Calculated properties

| compound | space group | case | theory | electronic DOS in a window of about ±0.4 eV centered on the Fermi energy [states/eV per atom] |
|---|---|---|---|---|
| Cu3Sn | P63/mmc | Pb_Sn defect, 16.7% Pb | r2SCAN | 0.252 |
| SrPtAs | P63/mmc | Ge_As defect, 1 in 8 | AM05 | 0.532 |
| Ta2CP | P4/mmm | - | PBEsol | 0.452 |
| GeSi3C3Sn | Cm | - | PBE | 0.117 |